Computed values

* coesite (silicon dioxide), (111) surface: r2SCAN+rVV10 E_surf 2.12 J/m2 [measured: SiO2 (amorphous): mean surface energy 0.26 J/m² (296 K, total surface energy (enthalpy), heat of solution)]